Relaxed structures from a DFT study of W substituting for Al at the coincidence interface of NiAl(110) with O-terminated α-quartz SiO2(0001)

They can include metastable forms and reference structures, such as a clean host or a free molecule. Learned potentials proposed many of the starting structures, and made any amorphous part.

A periodic cell (Al91Ni92O96Si40W), relaxed in r2SCAN with the first 54 atoms held:
320
Lattice="8.5906 0 0 0 20.2483 0 -0.2055 -1.1179 22.9978" pbc="T T T"
Al 0.323 1.729 0.011
Al 5.979 9.548 0.025
Al 0.394 13.598 -0.001
Ni 4.376 11.595 0.145
Ni 4.623 15.631 0.084
Ni 7.573 15.771 0.084
Al 6.074 5.73 0.183
Ni 1.766 19.882 0.2
Ni 4.412 19.917 0.238
Ni 7.407 20.069 0.189
Ni 7.306 3.6 0.286
Ni 2.131 4.267 0.263
Ni 1.568 7.398 0.301
Ni 7.726 11.599 0.334
Ni 4.506 3.777 0.377
Ni 7.671 7.635 0.387
Ni 3.167 9.546 0.438
Ni 1.755 11.624 0.533
O 2.204 10.683 20.132
Si 1.721 12.199 20.113
Si 6.151 -0.818 20.418
Si 1.805 7.101 20.401
Si 5.924 9.851 20.381
Si 6.051 14.707 20.443
Si 1.688 17.089 20.406
Si 5.831 4.633 20.533
Si 1.35 2.234 20.606
O 5.475 0.411 21.19
O 1.165 8.38 21.202
O 6.087 8.532 21.294
O 2.344 15.921 21.348
O 1.01 3.581 21.419
O 5.422 11.062 21.354
O 6.557 13.489 21.383
O 5.229 15.69 21.448
O 6.41 18.176 21.432
O 2.326 6.003 21.451
Al 2.36 9.73 21.535
O 0.728 17.831 21.503
O 6.87 3.853 21.569
O 1.46 12.817 21.64
O 1.416 0.973 21.668
O 4.889 5.296 21.715
Al -0.101 4.444 22.546
Al 3.287 5 22.596
Al 5.874 12.322 22.563
Al 5.809 16.915 22.613
Al 5.644 0.659 22.918
Al 0.334 8.46 22.94
Al 3.006 16.685 22.894
Al 0.069 16.781 22.876
Al 2.833 0.674 22.972
Al 2.891 12.56 22.989
Ni 1.487 14.754 22.977
Ni 4.699 13.729 1.83
Ni 4.663 17.788 1.837
Ni 7.374 17.811 1.767
Ni 7.428 13.737 1.919
Al 3.176 15.744 1.942
Ni 1.737 17.767 1.905
Ni 7.424 1.649 2.008
Al 0.365 3.654 2.032
Al 3.2 7.734 2.05
Al 0.328 15.734 1.969
Al 6.059 15.757 1.978
Al 0.268 19.819 2.047
Ni 1.72 1.554 2.065
Ni 4.57 1.607 2.079
Ni 4.496 5.67 2.061
Ni 7.559 5.653 2.063
Al 6.008 7.649 2.083
Ni 7.482 9.66 2.057
Al 6.05 11.708 2.071
Ni 1.756 13.706 2.097
Al 3.127 19.811 2.123
Al 6.005 19.861 2.063
Al 3.116 3.588 2.249
Al 6.003 3.657 2.201
Ni 1.773 5.7 2.179
Ni 4.719 9.709 2.196
Al 0.38 7.7 2.266
Ni 1.701 9.723 2.317
Al 0.285 11.713 2.322
Al 3.268 11.687 2.251
Al 0.268 17.765 3.92
Al 3.192 17.767 3.941
Ni 1.754 15.749 3.954
Ni 7.458 15.743 4.006
Ni 4.627 15.763 3.984
Al 6.042 17.784 3.963
Al 0.281 1.589 4.092
Al 3.141 1.573 4.136
Al 6.04 1.592 4.113
Ni 7.499 3.624 4.111
Al 0.33 5.642 4.136
Al 6.029 5.63 4.097
Ni 4.597 7.648 4.069
Ni 7.448 7.641 4.097
Al 0.3 13.745 4.113
Al 3.22 13.744 4.08
Al 6.04 13.74 4.052
Ni 1.688 19.8 4.074
Ni 4.605 19.8 4.065
Ni 7.459 19.809 4.071
Ni 1.688 3.606 4.177
Ni 4.59 3.6 4.163
Al 3.168 5.638 4.167
Ni 1.815 7.678 4.171
Al 0.3 9.695 4.223
Al 3.215 9.693 4.214
Al 6.069 9.686 4.16
Ni 1.779 11.713 4.248
Ni 4.665 11.714 4.215
Ni 7.431 11.728 4.235
Ni 1.726 17.791 5.884
Al 0.361 15.745 6.044
Al 3.143 15.753 6.033
Ni 4.58 17.792 6
Ni 7.49 17.755 5.984
Ni 4.605 1.605 6.141
Ni 4.609 5.593 6.147
Ni 7.488 5.645 6.112
Al 6.013 7.643 6.088
Al 0.338 7.679 6.144
Ni 1.772 13.71 6.149
Al 6.039 15.753 6.052
Al 0.297 19.804 6.113
Al 3.141 19.82 6.079
Al 6.037 19.807 6.085
Ni 1.684 1.582 6.177
Ni 7.488 1.579 6.181
Al 0.304 3.624 6.207
Al 3.127 3.609 6.171
Al 6.068 3.595 6.174
Ni 1.728 5.659 6.188
Al 3.206 7.661 6.189
Ni 4.641 9.687 6.229
Ni 7.465 9.686 6.176
Al 3.213 11.709 6.229
Ni 4.613 13.742 6.155
Ni 7.478 13.744 6.18
Ni 1.762 9.71 6.254
Al 0.304 11.713 6.255
Al 6.056 11.739 6.251
Ni 7.388 7.672 8.027
Ni 4.491 15.792 8.029
Ni 7.6 15.758 8.03
Al 0.361 17.772 7.954
Al 3.087 17.794 7.953
Al 6.04 17.759 7.971
Al 3.149 1.58 8.103
Al 6.103 5.588 8.095
Ni 4.551 19.784 8.06
Ni 7.475 19.79 8.139
Al 6.041 1.523 8.151
Al 0.298 1.569 8.236
Ni 4.528 3.6 8.154
Al 0.274 5.701 8.204
Al 3.165 5.66 8.17
Ni 4.717 7.649 8.203
Ni 1.77 7.688 8.186
Al 3.215 9.649 8.236
Al 0.264 9.677 8.235
Al 6.1 9.721 8.186
Al 0.386 13.731 8.166
Al 3.222 13.718 8.199
Al 5.964 13.83 8.237
Ni 1.73 19.83 8.221
Ni 1.721 3.639 8.301
Ni 7.561 3.584 8.259
Ni 1.805 11.702 8.284
Ni 4.629 11.696 8.276
Ni 7.426 11.794 8.347
Ni 1.792 15.708 8.286
Ni 6.076 15.845 9.845
Ni 4.546 17.756 9.762
Ni 7.489 17.823 9.798
Ni 7.491 13.827 9.943
Ni 4.556 1.559 9.998
Ni 1.713 5.674 10.028
Ni 4.717 5.672 9.969
Ni 1.686 17.808 9.955
Ni 1.844 1.572 10.06
Ni 7.392 1.621 10.134
Al 5.966 3.549 10.073
Ni 7.46 5.437 10.147
Ni 0.165 7.623 10.07
Ni 4.759 9.615 10.059
Ni 1.694 9.67 10.066
Ni 1.826 13.664 10.117
W 6.237 7.62 10.184
Ni 7.426 9.71 10.211
Ni 5.928 19.715 10.174
Al 0.143 -0.392 10.345
Al 0.336 11.8 10.338
Al 0.257 15.858 10.32
Al 3.231 7.658 10.413
Al 3.262 11.581 10.367
Al 3.3 15.818 10.355
Al 3.242 3.659 10.484
Al 3.298 19.735 10.452
Al 6.03 11.794 10.555
Al 0.433 3.524 10.662
O 4.564 12.353 11.636
O 7.68 11.329 11.701
O 3.154 14.545 11.652
Al 6.004 17.509 11.658
O 0.199 15.34 12.027
Al 5.536 0.884 12.092
Al 0.899 8.021 12.198
Al 1.363 18.357 12.181
O 0.319 -0.436 12.319
O 3.629 4.146 12.262
O 0.635 4.18 12.349
Al 5.235 5.39 12.3
O 7.046 5.593 12.306
O 2.735 7.927 12.267
O 2.917 19.2 12.536
O 7.108 1.434 12.648
Si 3.94 13.518 12.655
O 4.618 17.168 12.697
O 7.237 17.382 12.887
O 0.507 9.443 13.095
O 4.454 1.727 13.16
Si 8.329 5.192 13.192
O 4.978 6.865 13.154
Si 8.169 10.731 13.184
Si 8.209 16.184 13.238
Si 8.278 0.645 13.386
Si 4.027 18.43 13.44
Si 4 3.18 13.521
Si 3.802 7.843 13.521
O 5.124 14.283 13.479
O 0.602 6.615 13.697
O 2.951 12.725 13.705
O 0.992 17.235 13.684
O 5.238 19.519 13.731
O 0.792 1.683 13.935
O 0.396 11.966 13.856
O 5.275 4.196 13.956
O 4.4 9.281 13.974
O 6.813 10.377 13.966
O 7.558 15.191 14.349
O 7.776 4.604 14.614
O 7.654 -0.174 14.659
O 2.915 3.093 14.707
Si 1.764 12.185 14.699
O 2.97 7.198 14.751
Si 6.084 14.598 14.764
O 3.295 17.939 14.805
Si 5.7 9.656 14.868
Si 6.157 -0.588 15.098
Si 1.819 17.389 15.138
Si 1.722 2.098 15.182
Si 6.301 4.407 15.237
Si 1.444 6.948 15.157
O 2.046 10.775 15.469
O 6.25 13.197 15.543
O 6.275 8.313 15.582
O 1.729 15.914 15.698
O 2.22 0.702 15.824
O 0.936 8.318 15.848
O 1.524 13.303 15.841
O 5.437 15.691 15.776
O 6.127 18.256 15.853
O 5.465 0.559 15.987
O 5.823 5.71 16.041
O 5.29 10.729 15.992
O 6.212 3.088 16.128
O 1.402 5.658 16.109
O 1.149 18.486 16.093
O 0.967 2.981 16.312
Si 1.544 9.672 16.559
Si 5.728 12.134 16.646
Si 6.049 7.175 16.703
Si 1.577 14.656 16.699
Si 5.751 16.958 16.74
Si 1.708 -0.43 16.857
Si 5.67 1.818 16.966
Si 1.234 4.372 17.091
O 2.826 9.265 17.446
O 4.394 12.656 17.381
O 0.359 10.267 17.487
O 0.202 14.783 17.539
O 4.249 2.199 17.636
O 7.384 7.072 17.621
O 4.757 7.504 17.599
O 2.881 14.742 17.642
O 4.403 17.216 17.606
O 0.461 0.127 17.692
O 6.921 11.937 17.696
O 7.053 16.726 17.673
O 2.982 -0.808 17.756
O -0.119 4.645 17.945
O 2.574 4.223 18.02
O 6.755 1.436 18.076
Si 3.861 8.55 18.449
Si 3.846 13.731 18.444
Si 8.05 11.14 18.515
Si 8.143 15.896 18.525
Si 3.871 18.391 18.598
Si 3.599 3.176 18.745
Si 7.949 5.994 18.684
Si 8.039 0.763 18.764
O 0.805 16.753 19.087
O 4.817 9.608 19.201
O 0.371 12.284 19.234
O 5.113 14.413 19.158
O 5.21 19.067 19.155
O 0.65 6.571 19.428
O 0.182 1.962 19.545
O 4.846 3.887 19.504
O 3.051 7.691 19.561
O 7.332 10.212 19.629
O 2.932 13.094 19.585
O 6.741 5.652 19.697
O 7.591 -0.398 19.783
O 2.767 2.325 19.834
O 7.418 15.317 19.834
O 2.962 17.907 19.835

A periodic cell (Al91Ni92O96Si40W), relaxed in r2SCAN with the first 54 atoms held:
320
Lattice="8.5906 0 0 0 20.2483 0 -0.2055 -1.1179 22.9978" pbc="T T T"
Al 0.323 1.729 0.011
Al 5.979 9.548 0.025
Al 0.394 13.598 -0.001
Ni 4.376 11.595 0.145
Ni 4.623 15.631 0.084
Ni 7.573 15.771 0.084
Al 6.074 5.73 0.183
Ni 1.766 19.882 0.2
Ni 4.412 19.917 0.238
Ni 7.407 20.069 0.189
Ni 7.306 3.6 0.286
Ni 2.131 4.267 0.263
Ni 1.568 7.398 0.301
Ni 7.726 11.599 0.334
Ni 4.506 3.777 0.377
Ni 7.671 7.635 0.387
Ni 3.167 9.546 0.438
Ni 1.755 11.624 0.533
O 2.204 10.683 20.132
Si 1.721 12.199 20.113
Si 6.151 -0.818 20.418
Si 1.805 7.101 20.401
Si 5.924 9.851 20.381
Si 6.051 14.707 20.443
Si 1.688 17.089 20.406
Si 5.831 4.633 20.533
Si 1.35 2.234 20.606
O 5.475 0.411 21.19
O 1.165 8.38 21.202
O 6.087 8.532 21.294
O 2.344 15.921 21.348
O 1.01 3.581 21.419
O 5.422 11.062 21.354
O 6.557 13.489 21.383
O 5.229 15.69 21.448
O 6.41 18.176 21.432
O 2.326 6.003 21.451
Al 2.36 9.73 21.535
O 0.728 17.831 21.503
O 6.87 3.853 21.569
O 1.46 12.817 21.64
O 1.416 0.973 21.668
O 4.889 5.296 21.715
Al -0.101 4.444 22.546
Al 3.287 5 22.596
Al 5.874 12.322 22.563
Al 5.809 16.915 22.613
Al 5.644 0.659 22.918
Al 0.334 8.46 22.94
Al 3.006 16.685 22.894
Al 0.069 16.781 22.876
Al 2.833 0.674 22.972
Al 2.891 12.56 22.989
Ni 1.487 14.754 22.977
Ni 4.7 13.734 1.82
Ni 4.662 17.796 1.837
Ni 7.376 17.814 1.773
Ni 7.427 13.739 1.916
Al 3.178 15.748 1.942
Ni 1.738 17.772 1.902
Ni 7.424 1.649 2.005
Al 0.362 3.653 2.04
Al 3.201 7.733 2.045
Ni 7.484 9.665 2.043
Al 0.328 15.739 1.968
Al 6.058 15.763 1.978
Al 0.269 19.823 2.046
Ni 1.721 1.559 2.065
Ni 4.569 1.611 2.079
Ni 4.497 5.672 2.064
Ni 7.558 5.652 2.062
Al 6.01 7.648 2.075
Al 6.048 11.714 2.061
Ni 1.759 13.713 2.094
Al 3.126 19.817 2.123
Al 6.004 19.865 2.061
Al 6.006 3.66 2.205
Ni 1.768 5.7 2.181
Ni 4.727 9.71 2.174
Al 3.271 11.693 2.243
Al 3.115 3.593 2.256
Al 0.373 7.697 2.259
Ni 1.688 9.721 2.299
Al 0.285 11.724 2.312
Al 0.273 17.772 3.918
Al 3.187 17.774 3.939
Al 6.034 13.755 4.042
Ni 1.754 15.75 3.953
Ni 4.623 15.777 3.984
Ni 7.459 15.759 4
Al 6.041 17.791 3.963
Al 0.283 1.595 4.094
Al 3.142 1.584 4.14
Al 6.039 1.595 4.108
Ni 7.493 3.618 4.133
Al 0.311 5.642 4.137
Al 6.044 5.633 4.101
Ni 4.612 7.65 4.059
Ni 7.445 7.649 4.093
Al 6.072 9.691 4.135
Al 3.223 13.75 4.076
Al 0.3 13.755 4.107
Ni 1.689 19.811 4.073
Ni 4.603 19.806 4.064
Ni 7.461 19.814 4.068
Ni 1.68 3.615 4.194
Ni 4.599 3.609 4.176
Al 3.164 5.639 4.164
Ni 1.798 7.681 4.151
Al 0.288 9.702 4.195
Al 3.219 9.696 4.172
Ni 1.78 11.718 4.224
Ni 4.67 11.716 4.203
Ni 7.424 11.75 4.206
Ni 1.726 17.795 5.882
Al 0.361 15.751 6.04
Al 3.142 15.759 6.032
Al 6.038 15.767 6.046
Ni 4.574 17.8 5.997
Ni 7.496 17.767 5.985
Ni 4.617 1.594 6.133
Ni 4.639 5.603 6.129
Al 0.313 7.68 6.14
Al 3.204 7.665 6.116
Al 6.036 7.651 6.102
Ni 7.463 9.695 6.142
Al 0.302 19.813 6.113
Al 3.137 19.825 6.077
Al 6.038 19.809 6.083
Ni 1.687 1.593 6.183
Ni 7.476 1.573 6.17
Al 0.297 3.626 6.243
Al 3.138 3.613 6.18
Al 6.071 3.597 6.2
Ni 7.496 5.644 6.16
Ni 1.689 5.666 6.162
Ni 1.756 9.715 6.177
Ni 4.647 9.687 6.176
Al 0.296 11.73 6.221
Al 3.218 11.725 6.196
Al 6.061 11.748 6.229
Ni 1.773 13.713 6.152
Ni 4.622 13.751 6.156
Ni 7.465 13.759 6.165
Ni 4.493 15.799 8.026
Ni 7.596 15.774 8.023
Al 0.365 17.784 7.957
Al 3.086 17.804 7.954
Al 6.034 17.769 7.964
Ni 4.551 19.791 8.046
Al 3.158 1.597 8.101
Al 3.156 5.645 8.053
Al 6.076 5.628 8.116
Ni 1.816 7.706 8.092
Ni 4.608 7.676 8.1
Ni 7.425 7.676 8.081
Al 0.286 9.699 8.138
Al 3.219 9.705 8.133
Al 6.08 9.713 8.132
Al 0.365 13.736 8.145
Ni 7.477 19.794 8.132
Ni 1.734 -0.399 8.223
Al 6.05 1.539 8.177
Al 0.288 1.594 8.231
Ni 4.571 3.615 8.195
Ni 1.797 11.738 8.223
Ni 4.644 11.732 8.244
Al 3.221 13.737 8.193
Al 5.973 13.843 8.236
Ni 1.73 3.642 8.323
Ni 7.53 3.632 8.328
Al 0.28 5.705 8.284
Ni 1.785 15.716 8.284
Ni 7.402 11.782 8.358
Ni 6.081 15.84 9.844
Ni 4.55 17.744 9.762
Ni 7.473 17.829 9.791
Ni 4.573 5.831 9.935
Ni 7.511 13.828 9.939
Ni 4.537 1.549 9.995
Ni 1.892 5.707 9.983
Ni 0.336 7.666 9.994
Ni 7.494 9.644 10.043
Ni 4.689 9.718 9.98
Ni 1.73 9.778 9.969
Ni 1.691 17.805 9.955
Ni 1.834 1.592 10.06
Ni 7.443 1.584 10.142
Ni 1.784 13.671 10.091
Al 6.019 3.509 10.214
Ni 7.267 5.662 10.223
Al 6.07 7.762 10.173
Ni 5.918 19.716 10.166
Al 0.17 -0.415 10.332
Al 3.26 11.66 10.333
Al 0.309 11.759 10.346
Al 0.249 15.87 10.32
Al 3.163 7.787 10.399
Al 3.294 15.807 10.355
Al 3.297 19.727 10.437
Al 3.276 3.671 10.469
Al 0.389 3.64 10.566
Al 6.062 11.751 10.599
O 4.566 12.368 11.627
O 3.155 14.555 11.669
Al 6.01 17.503 11.661
O 7.617 11.468 11.772
Al 1.089 8.607 11.941
W 5.34 5.391 11.996
O 0.193 15.341 12.024
Al 5.496 0.843 12.104
Al 1.369 18.352 12.183
O 0.335 -0.434 12.313
O 3.622 4.158 12.268
O 0.595 4.256 12.256
O 7.172 5.858 12.336
O 2.777 8.023 12.314
O 2.919 19.195 12.534
O 7.085 1.395 12.605
Si 3.947 13.526 12.663
O 4.627 17.168 12.704
O 7.241 17.381 12.893
O 4.377 1.702 13.113
Si 8.412 5.246 13.238
O 0.46 9.59 13.177
Si 8.127 10.889 13.246
Si 8.211 16.18 13.243
O 4.792 6.644 13.333
Si 8.266 0.643 13.367
Si 4.029 18.43 13.439
Si 3.999 3.165 13.529
O 5.14 14.287 13.479
Si 3.77 7.841 13.601
O 2.971 12.73 13.723
O 0.999 17.229 13.685
O 5.235 19.532 13.722
O 0.74 1.712 13.934
O 0.651 6.53 13.858
O 4.521 9.234 13.932
O 0.389 12.101 13.907
O 5.264 4.075 14.055
O 6.807 10.51 14.066
O 7.567 15.188 14.357
O 7.654 -0.182 14.642
O 7.758 4.53 14.551
O 2.866 3.099 14.668
Si 1.783 12.214 14.732
Si 6.089 14.6 14.772
O 3.3 17.945 14.807
O 2.936 7.362 14.884
Si 5.73 9.68 14.912
Si 6.156 -0.568 15.092
Si 1.825 17.391 15.139
Si 1.685 2.114 15.177
Si 1.422 6.974 15.246
Si 6.318 4.378 15.262
O 2.029 10.774 15.458
O 6.322 8.34 15.608
O 6.235 13.197 15.554
O 1.744 15.917 15.702
O 2.187 0.713 15.81
O 5.446 15.705 15.774
O 0.862 8.337 15.921
O 1.594 13.308 15.903
O 6.108 18.284 15.862
O 5.483 0.613 15.95
O 5.879 5.727 16.02
O 5.242 10.724 16.037
O 1.15 18.487 16.091
O 1.452 5.702 16.236
O 0.967 3.004 16.324
O 6.287 3.124 16.252
Si 1.522 9.689 16.573
Si 6.069 7.182 16.708
Si 5.699 12.143 16.661
Si 1.589 14.68 16.727
Si 5.748 16.974 16.74
Si 1.705 -0.425 16.851
Si 5.687 1.824 16.992
Si 1.24 4.377 17.139
O 4.362 12.691 17.37
O 2.812 9.284 17.457
O 0.355 10.328 17.492
O 0.193 14.8 17.533
O 4.249 2.187 17.64
O 7.386 7.077 17.647
O 4.757 7.516 17.579
O 4.399 17.222 17.605
O 2.988 -0.796 17.743
O 0.461 0.115 17.701
O 6.884 11.955 17.725
O 2.87 14.795 17.698
O 7.05 16.746 17.674
O -0.127 4.631 17.981
O 6.732 1.374 18.112
O 2.57 4.198 18.073
Si 3.856 8.553 18.439
Si 8.034 11.169 18.528
Si 3.835 13.752 18.456
Si 8.136 15.908 18.525
Si 3.869 18.4 18.594
Si 7.946 5.991 18.699
Si 8.044 0.743 18.78
Si 3.607 3.151 18.766
O 0.801 16.76 19.089
O 4.817 9.603 19.202
O 5.116 14.414 19.16
O 5.211 19.069 19.154
O 0.36 12.305 19.253
O 0.644 6.565 19.445
O 0.186 1.957 19.542
O 4.859 3.863 19.514
O 3.048 7.686 19.552
O 7.332 10.222 19.636
O 2.935 13.093 19.593
O 6.729 5.664 19.707
O 7.607 -0.414 19.808
O 7.414 15.324 19.833
O 2.956 17.916 19.83
O 2.78 2.297 19.857

A periodic cell (Al91Ni92O96Si40W), relaxed in r2SCAN with the first 54 atoms held:
320
Lattice="8.5906 0 0 0 20.2483 0 -0.2055 -1.1179 22.9978" pbc="T T T"
Al 0.323 1.729 0.011
Al 5.979 9.548 0.025
Al 0.394 13.598 -0.001
Ni 4.376 11.595 0.145
Ni 4.623 15.631 0.084
Ni 7.573 15.771 0.084
Al 6.074 5.73 0.183
Ni 1.766 19.882 0.2
Ni 4.412 19.917 0.238
Ni 7.407 20.069 0.189
Ni 7.306 3.6 0.286
Ni 2.131 4.267 0.263
Ni 1.568 7.398 0.301
Ni 7.726 11.599 0.334
Ni 4.506 3.777 0.377
Ni 7.671 7.635 0.387
Ni 3.167 9.546 0.438
Ni 1.755 11.624 0.533
O 2.204 10.683 20.132
Si 1.721 12.199 20.113
Si 6.151 -0.818 20.418
Si 1.805 7.101 20.401
Si 5.924 9.851 20.381
Si 6.051 14.707 20.443
Si 1.688 17.089 20.406
Si 5.831 4.633 20.533
Si 1.35 2.234 20.606
O 5.475 0.411 21.19
O 1.165 8.38 21.202
O 6.087 8.532 21.294
O 2.344 15.921 21.348
O 1.01 3.581 21.419
O 5.422 11.062 21.354
O 6.557 13.489 21.383
O 5.229 15.69 21.448
O 6.41 18.176 21.432
O 2.326 6.003 21.451
Al 2.36 9.73 21.535
O 0.728 17.831 21.503
O 6.87 3.853 21.569
O 1.46 12.817 21.64
O 1.416 0.973 21.668
O 4.889 5.296 21.715
Al -0.101 4.444 22.546
Al 3.287 5 22.596
Al 5.874 12.322 22.563
Al 5.809 16.915 22.613
Al 5.644 0.659 22.918
Al 0.334 8.46 22.94
Al 3.006 16.685 22.894
Al 0.069 16.781 22.876
Al 2.833 0.674 22.972
Al 2.891 12.56 22.989
Ni 1.487 14.754 22.977
Ni 4.698 13.743 1.828
Ni 4.66 17.8 1.85
Ni 7.375 17.822 1.786
Ni 7.422 13.746 1.921
Ni 1.735 17.778 1.921
Ni 1.723 1.564 2.049
Ni 7.418 1.664 1.991
Al 0.365 3.669 2.018
Al 0.321 15.751 1.983
Al 3.177 15.759 1.951
Al 6.056 15.773 1.988
Al 0.266 19.828 2.041
Ni 4.565 1.622 2.05
Ni 4.494 5.68 2.069
Ni 7.557 5.664 2.067
Al 3.196 7.747 2.058
Al 6.005 7.663 2.082
Ni 7.479 9.678 2.06
Al 6.044 11.724 2.064
Ni 1.755 13.725 2.097
Al 3.127 19.819 2.118
Al 6.001 19.872 2.054
Al 3.113 3.608 2.24
Al 6 3.68 2.193
Ni 1.761 5.714 2.178
Ni 4.717 9.727 2.19
Al 3.266 11.709 2.249
Al 0.372 7.72 2.265
Ni 1.692 9.74 2.315
Al 0.284 11.738 2.317
Ni 1.758 15.781 3.97
Ni 4.626 15.794 4.007
Ni 7.435 15.778 4.029
Al 0.256 17.79 3.956
Al 3.202 17.796 3.97
Al 6.032 17.811 3.998
Ni 7.443 19.836 4.046
Al 0.279 1.617 4.05
Al 3.141 1.608 4.101
Al 6.031 1.626 4.079
Ni 4.583 3.652 4.146
Ni 7.499 3.651 4.085
Al 0.316 5.676 4.141
Al 6.033 5.668 4.1
Ni 4.606 7.681 4.082
Ni 7.44 7.676 4.106
Al 0.288 13.782 4.11
Al 3.22 13.775 4.085
Al 6.025 13.776 4.06
Ni 1.69 19.825 4.052
Ni 4.607 19.835 4.052
Ni 1.681 3.641 4.157
Al 3.157 5.679 4.159
Ni 1.793 7.711 4.171
Al 0.285 9.73 4.216
Al 3.208 9.725 4.201
Al 6.064 9.712 4.158
Ni 1.773 11.75 4.237
Ni 4.662 11.733 4.207
Ni 7.414 11.768 4.207
Ni 1.74 17.842 5.902
Al 0.348 15.794 6.044
Ni 1.675 1.636 6.112
Ni 7.485 1.644 6.103
Ni 4.599 1.686 6.072
Al 3.117 3.669 6.142
Al 6.065 3.664 6.137
Ni 4.603 5.66 6.147
Ni 7.485 5.698 6.138
Al 6.027 7.695 6.128
Ni 1.765 13.756 6.133
Al 3.143 15.804 6.064
Al 6.012 15.811 6.13
Ni 7.423 17.8 6.088
Ni 4.611 17.851 6.112
Al 0.28 19.846 6.059
Al 6.041 19.85 6.085
Al 3.142 19.871 6.053
Al 0.301 3.684 6.179
Ni 1.713 5.715 6.183
Al 0.306 7.727 6.16
Al 3.193 7.713 6.156
Ni 4.636 9.728 6.217
Ni 7.454 9.734 6.175
Ni 1.738 9.762 6.222
Al 0.285 11.764 6.232
Al 3.204 11.756 6.216
Al 6.046 11.784 6.243
Ni 4.613 13.782 6.167
Ni 7.441 13.794 6.166
Al 0.394 17.832 7.931
Ni 4.553 -0.384 8.02
Al 3.137 1.657 8.045
Al 3.083 17.875 8.01
Ni 7.524 -0.389 8.119
Ni 1.683 -0.332 8.113
Al 6.039 1.597 8.052
Ni 4.547 3.665 8.108
Al 3.154 5.697 8.144
Al 6.079 5.686 8.1
Ni 1.783 7.742 8.135
Ni 7.431 7.735 8.127
Al 0.346 13.759 8.126
Ni 4.411 15.846 8.134
Ni 7.637 15.839 8.067
Al 0.29 1.674 8.16
Ni 7.53 3.682 8.211
Al 0.276 5.747 8.22
Ni 4.603 7.705 8.156
Al 0.276 9.744 8.203
Al 3.19 9.731 8.19
Al 6.062 9.75 8.173
Al 3.196 13.742 8.197
Ni 1.718 3.701 8.267
Ni 1.777 11.757 8.255
Ni 4.633 11.754 8.27
Al 5.959 13.905 8.277
Ni 1.757 15.734 8.272
W 6.009 17.823 8.286
Ni 7.385 11.83 8.356
Ni 6.079 15.984 9.848
Ni 4.597 1.66 9.908
Ni 7.747 17.956 9.907
Ni 1.802 1.695 9.993
Ni 7.346 1.702 10.018
Al 5.976 3.664 10.042
Ni 1.754 5.703 10.025
Ni 4.665 5.745 9.957
Ni 4.666 9.685 10.027
Ni 7.534 13.839 9.971
Ni 4.283 17.762 10.027
Ni 1.672 17.894 9.989
Ni 5.933 -0.484 10.077
Ni 7.4 5.637 10.141
Ni 0.306 7.671 10.057
Ni 7.431 9.646 10.098
Ni 1.72 9.731 10.052
Ni 1.728 13.667 10.08
Al 3.201 -0.333 10.155
Al 6.08 7.702 10.229
Al 3.238 11.65 10.344
Al 0.291 11.75 10.331
Al 3.18 15.729 10.346
Al 0.272 15.897 10.317
Al 0.192 -0.199 10.384
Al 3.138 7.712 10.422
Al 3.239 3.73 10.463
Al 0.373 3.631 10.605
Al 6.024 11.787 10.567
O 4.543 12.38 11.631
Al 6.125 17.784 11.609
O 7.612 11.29 11.698
O 3.102 14.555 11.717
Al 5.577 1.044 11.974
O 0.024 15.296 11.974
O 3.632 4.15 12.245
Al 0.925 8.009 12.214
Al 1.259 18.422 12.229
O 0.201 -0.37 12.317
O 0.631 4.177 12.319
Al 5.253 5.382 12.284
O 7.059 5.585 12.305
O 2.751 7.951 12.298
O 4.506 17.414 12.254
Si 3.911 13.517 12.682
O 7.042 1.52 12.789
O 2.657 19.182 12.945
O 7.084 17.314 12.978
O 4.391 1.698 13.069
O 0.436 9.404 13.095
Si 8.333 5.172 13.19
O 4.965 6.827 13.166
Si 8.128 10.711 13.18
Si 8.116 16.134 13.235
Si 3.933 18.357 13.424
Si 8.205 0.67 13.453
Si 3.989 3.156 13.489
Si 3.809 7.817 13.549
O 5.083 14.302 13.501
O 0.903 17.141 13.646
O 0.616 6.591 13.7
O 2.943 12.698 13.726
O 0.392 11.937 13.821
O 5.159 19.364 13.821
O 5.286 4.146 13.932
O 0.757 1.659 14.004
O 4.408 9.254 13.995
O 6.79 10.392 14.005
O 7.537 15.107 14.351
O 7.779 4.582 14.609
O 7.597 -0.229 14.676
O 2.912 3.083 14.684
Si 1.743 12.145 14.696
O 3.395 17.445 14.677
O 2.969 7.177 14.775
Si 6.062 14.55 14.788
Si 5.701 9.625 14.896
Si 6.101 -0.646 15.131
Si 1.834 17.26 15.052
Si 1.733 2.092 15.201
Si 6.298 4.371 15.222
Si 1.441 6.924 15.169
O 2.029 10.731 15.452
O 6.195 13.125 15.527
O 6.29 8.27 15.572
O 1.554 15.86 15.731
O 5.461 15.639 15.826
O 2.276 0.733 15.87
O 0.924 8.292 15.856
O 1.482 13.24 15.854
O 1.304 18.497 15.923
O 5.42 0.542 15.977
O 5.812 5.674 16.028
O 6.119 18.24 15.962
O 6.212 3.061 16.125
O 1.394 5.642 16.129
O 5.282 10.66 16.052
O 0.98 2.974 16.332
Si 1.54 9.643 16.562
Si 6.05 7.135 16.695
Si 5.715 12.084 16.667
Si 1.541 14.591 16.716
Si 1.766 -0.47 16.812
Si 5.766 16.905 16.79
Si 5.682 1.783 16.961
Si 1.245 4.357 17.114
O 2.828 9.241 17.442
O 4.394 12.604 17.422
O 0.367 10.247 17.497
O 7.387 7.031 17.606
O 4.767 7.487 17.599
O 0.211 14.679 17.631
O 2.895 14.705 17.587
O 0.499 0.005 17.683
O 4.282 2.17 17.673
O 6.935 11.925 17.691
O 7.095 16.667 17.678
O 4.433 17.129 17.689
O 3.03 19.371 17.71
O 6.813 1.379 18.017
O 2.597 4.208 18.025
O -0.101 4.62 17.984
Si 3.869 8.535 18.446
Si 3.847 13.722 18.44
Si 8.056 11.127 18.518
Si 8.166 15.849 18.553
Si 3.89 18.353 18.61
Si 8.084 0.705 18.731
Si 7.955 5.979 18.691
Si 3.616 3.16 18.756
O 0.829 16.727 19.083
O 4.818 9.6 19.199
O 0.367 12.27 19.243
O 5.118 14.407 19.153
O 5.215 19.061 19.157
O 0.651 6.58 19.425
O 0.23 1.917 19.503
O 4.861 3.886 19.502
O 3.057 7.684 19.564
O 7.332 10.203 19.631
O 2.916 13.116 19.586
O 6.747 5.657 19.709
O 7.598 -0.409 19.787
O 2.785 2.334 19.863
O 7.426 15.328 19.875
O 2.957 17.926 19.852
